Simulation summary

At the r2SCAN+rVV10 level, Rb₄NaPa₃Se₈ (rubidium sodium protactinium selenide) (R3̄m) shows a magnetic moment of 0.00 μB per atom. According to r²SCAN, NaCa2PuS4 (P2/m) has a magnetic moment of 0.62 μB per atom. At the r2SCAN+U level, CaCuNiF6 (P42nm) shows a magnetic moment of 0.00 μB per atom. According to r2SCAN+rVV10, Cs₂Ag₂NpTe₄ (cesium silver neptunium telluride) (C2/m) has a magnetic moment of 0.00 μB per atom. At the r²SCAN level, intermetallic ScNb₃Mn₈ (Cm) shows a magnetic moment of 0.00 μB per atom. At the r²SCAN level, intermetallic Ti₅NbAl₂ (I4/mmm) shows a magnetic moment of 0.00 μB per atom. At the r2SCAN+rVV10 level, Cs2MnTiTe4 (Fddd) shows a magnetic moment of 0.62 μB per atom. At the r²SCAN level, intermetallic VRhIrZn (F4̄3m) shows a magnetic moment of 0.25 μB per atom.